Computed values

formula  symmetry  case  theory  remark  result
a-InGaZnO4 obtained at a quenching rate of 270 K ps⁻¹  -  O atom (bonded to 1 In, 2 Ga and 1 Zn at 1.87 to 2.22 Å), quenched structure 5, no defects  LAK on r²SCAN geometries  such values missed their lab check; a learned potential made the glass  quadrupole coupling C_Q of ¹⁷O 3.80 MHz
Mo  Im-3m  averaged over orientations, single crystal with fully diffuse surfaces  r²SCAN + a Boltzmann size-effect model  not checked against measurements  square-wire resistivity at 295 K (5 nm wide) 17.6 μΩ cm; square-wire resistivity at 295 K (10 nm wide) 11.5 μΩ cm; square-wire resistivity at 295 K (20 nm wide) 8.34 μΩ cm; square-wire resistivity at 295 K (50 nm wide) 6.45 μΩ cm
Re2P  Pnma  r2SCAN structure, axes b < a < c  LAK + Boltzmann transport with a constant mean free path  not checked against measurements  transverse orbital magnetoresistance Δρ/ρ (averaged over three axes, with field times mean free path at 100 T nm) 0.96 %; transverse orbital magnetoresistance Δρ/ρ (averaged over three axes, with field times mean free path at 1000 T nm) 22 %; longitudinal orbital magnetoresistance Δρ/ρ (averaged over three axes, with field times mean free path at 100 T nm) 0.40 %; longitudinal orbital magnetoresistance Δρ/ρ (averaged over three axes, with field times mean free path at 1000 T nm) 8.4 %
SiMe2Cl2 adsorbed on bare NiAl(110)  -  coverage 1.08 per nm², reacted: split into SiC2H6Cl (on Al and Ni) and Cl (on Al and Ni), 1 Si-Cl bond opened  vdW-DF2  the same calculation in r2SCAN+rVV10 missed its lab check; other products may be lower  reactive adsorption energy from the gas (negative if exothermic) -0.47 eV
gas-phase reaction Sn(OMe)4 + H2O → Sn(OH)(OMe)3 + MeOH  -  -  ωB97M(2)//PBE0-D3(BJ)  not checked against measurements  reaction enthalpy at 298 K -1.1 kJ/mol
a free-standing (001) film of 6 cation layers cut from polar orthorhombic (Pca21) HfO2  -  polar axis c, at -1.5% biaxial strain, bare, faces named by its polarization as cut  r²SCAN+rVV10  not checked against measurements; the film left that phase as it relaxed, and what it became depends on the search  mean bond length of O bound to 2 cations (at the polarization's negative face) 2.01 Å; mean Bader charge of O bound to 2 cations (at the polarization's negative face) -1.27 e; mean bond length of O bound to 3 cations (at the polarization's negative face) 2.05 Å; mean Bader charge of O bound to 3 cations (at the polarization's negative face) -1.28 e; mean bond length of O bound to 4 cations (at the polarization's negative face) 2.22 Å; mean Bader charge of O bound to 4 cations (at the polarization's negative face) -1.35 e
clean m-ZrO2(-111)  -  Cl atom (in ClMoO2; bonded to Mo) of the adsorbed product of the step MoO2Cl2 → MoO2Cl* + Cl*, areal coverage of 0.75 per square nanometer  r²SCAN ΔSCF on r²SCAN+rVV10 geometries  not checked against measurements; the product may have lower forms  core-level Cl 2p3/2 binding-energy shift (relative to Cl bonded to Mo in gaseous MoO2Cl2) -1.88 eV; initial-state part of the Cl 2p3/2 shift (relative to Cl bonded to Mo in gaseous MoO2Cl2) -0.52 eV; final-state (screening) part of the Cl 2p3/2 shift (relative to Cl bonded to Mo in gaseous MoO2Cl2) -1.36 eV
polar orthorhombic (Pca21) ZrO2 with Y on 6.25% of the cation sites and compensating vacancies on 1.56% of the O sites  -  clamped to the polar phase's (111) plane at -2% biaxial strain, in its own lowest orientation, one quasi-random Zr30Y2O63 cell  PBEsol  not checked against measurements  shortest edge of the pseudocubic cell 5.042 Å; middle edge of the pseudocubic cell 5.072 Å; longest edge of the pseudocubic cell 5.216 Å
reaction IrCp(CO)2* → Ir(cyclo[CCHCHCHCH])(CO)2* + H* on Al/Ir-terminated IrAl(110)  -  -  rev-vdW-DF2  this method puts whole depositions too far uphill  reaction energy (each species adsorbed separately) -0.27 eV
gas-phase dissociative ionization e⁻ + BH2(OiPr) → BH2⁺ + OiPr + 2 e⁻  -  -  B2GP-PLYP-D3(BJ)//ωB97X-D3(BJ)  not checked against measurements  thermochemical threshold energy at 0 K 14.25 eV
gaseous GaH3(NMe3)  -  name: trihydrido(trimethylamine)gallium  PBE0-D3(BJ)//ωB97X-D3(BJ)  not checked against measurements; the ion is at best metastable  anion vertical detachment energy (the anion is in loosely held pieces) 1.08 eV
aqueous reaction of HF with Si(NHSiH3)(NH2)2–NH2 (a molecular model of silicon nitride) to cleave the Si–N linkage  -  microsolvated by 3 extra waters, 1 mol/L etchant, associative route  LC-ωPBE-D3(BJ)/SMD//B3LYP-D4  this method missed its lab check; the change with temperature is unreliable; ωB97M-V's Si-N barriers are far below those from measured etch rates  log10 of the Eyring rate per bond in s⁻¹ (80 °C, 1 mol/L of etchant) 9.9
decomposition of surface-bound RuF2 to RuF* and F* on Ru/Si-terminated CsCl-type RuSi (110)  -  -  rev-vdW-DF2  this method missed its lab check  activation barrier from the adsorbed reactant 0.35 eV
oxygen vacancy (V_O) in a-In2O3  -  E_F at CBM, ½O2 as reference state, 180-atom structure no. 4  DD-PBE0  a learned potential made the glass; not checked against measurements; corrected for the glass's own relaxation  formation energy at the most stable site (charge 0) 2.35 eV
S-covered Ni(111) at a coverage of 9.6 S atoms/nm², starting from the clean surface  -  reaction 1/2 S2(g) → S(surface), surface area of 0.62 nm² per cell  RPBE//r²SCAN+rVV10  r2SCAN+rVV10 missed its lab check; a rebuilt layer, which a real surface needn't reach; its electronic state is in doubt  mean reaction energy (from zero up to this coverage) -1.64 eV; mean reaction energy (from 6.4 per nm² up to this coverage) -0.83 eV
two-atom system of uncharged Si and Cr in free space  -  lowest electronic state found, head-on collision, vs. center-of-mass energy  scalar-relativistic MP2  not checked against measurements  distance of closest approach (at 1 eV) 1.806 Å; distance of closest approach (at 3 eV) 1.592 Å; distance of closest approach (at 10 eV) 1.412 Å; distance of closest approach (at 30 eV) 1.161 Å; distance of closest approach (at 100 eV) 0.905 Å; distance of closest approach (at 1000 eV) 0.4428 Å
bare C54-phase TiSi2(001)  -  surface Ti atom (bonded to H and 7 Si, and to C of the adsorbate; 0.1 Å below the adsorbate-free surface's top heavy atom) beside reacted Ta(NtBu)(NEt2)3 (split into C12H29N3Ta (on Si and Ti) and C4H10N (on Si and Ti)), areal coverage of 0.64 per square nanometer  r²SCAN ΔSCF on r²SCAN+rVV10 geometries  its lab check passed, but had no case like this; the thin slab distorts; the surface is metastable, as it has a lower form; other products may be lower  core-level Ti 2p3/2 binding-energy shift (relative to the substrate's own line) 0.23 eV; initial-state part of the Ti 2p3/2 shift (relative to the substrate's own line) 0.54 eV; final-state (screening) part of the Ti 2p3/2 shift (relative to the substrate's own line) -0.31 eV
Cl-loss channel forming WCl3(OH)⁻ in DEA to gaseous WCl4(OH)  -  -  PBE0-D3(BJ)//ωB97X-D3(BJ)  not checked against measurements  thermochemical threshold energy at 0 K 1.21 eV
amorphous 10:1:1 indium-gallium-zinc oxide  -  O atom (bonded to 4 In; 1.57 Å from the defect) at interstitial H (charge -1; as a hydroxyl; nearest metals In at 2.6 Å, In at 2.7 Å, In at 2.7 Å, In at 2.8 Å and In at 2.9 Å)  HSE06 on r²SCAN geometries  such values missed their lab check; a learned potential made the glass; it may ionize in a larger cell; metals trap two of the electrons, and in HSE06 such forms are almost never as stable as charge +1  quadrupole coupling C_Q of ¹⁷O -2.82 MHz
otherwise Cl-covered Si(001)-2×1  -  reaction PH2C(CH3)3(g) → PHC(CH3)3* + H* (dissociative adsorption) at the two atoms of one dimer (bare Si and bare Si), 2.36 nm² cell  r²SCAN+rVV10  this method missed its lab check on barriers  activation barrier (from the adsorbed state) 0.89 eV; transition-state energy (relative to the separated reactants) -1.17 eV; reverse barrier 1.23 eV
face-centered cubic lithium  -  geometry optimized at the r²SCAN level  PBEsol + Boltzmann transport with a constant mean free path  the same calculation in r2SCAN missed its lab check  ordinary weak-field Hall coefficient at 295 K (negative if electron-like) -1.17 ×10⁻¹⁰ m³/C
amorphous 3:1:1 indium-gallium-zinc oxide  -  O atom (bonded to 3 In and 1 Zn; 3.08 Å from the defect) at an O vacancy holding two H (charge 0; as two H on metals; the missing O was bonded to 1 In and 3 Zn; nearest metals Zn at 1.9 Å, Zn at 2.1 Å, In at 2.1 Å, Zn at 2.8 Å and Zn at 3.3 Å)  LAK on r²SCAN geometries  such values missed their lab check; a learned potential made the glass  quadrupole coupling C_Q of ¹⁷O -2.17 MHz
Gd-doped wurtzite AlN with Gd on 8.33% of cation sites  -  zero stress, one Al44Gd4N48 special quasirandom structure (SQS), single-domain  HSE06  the same calculation in r2SCAN+rVV10 missed its lab check  piezoelectric constant d33 7.0 pm/V; piezoelectric constant d31 -2.9 pm/V; piezoelectric constant d15 -3.2 pm/V; piezoelectric constant d33,f of a clamped film (along c) 4.95 pm/V
amorphous SiO2 with 4.1×10¹⁴ OH/cm²  -  tetrakis(tert-butoxo)hafnium adsorbed on a full inhibitor layer of butylphosphonic acid (bound by BuPO3H2 + OH* → PC4H10O3* + H2O; 3.4 per nm²), less one molecule per cell,, A = 1.45 nm² per cell  r²SCAN+rVV10  one patch of a glass that a learned potential made; the slab has a lower form  shortest distance from the molecule's O to the surface's H 2.25 Å; shortest distance from the molecule's Hf to an inhibitor's O 2.35 Å; height of the precursor's Hf above the undisturbed layer's top heavy atom -2.7 Å; net Bader charge of the adsorbed molecule 0.02 e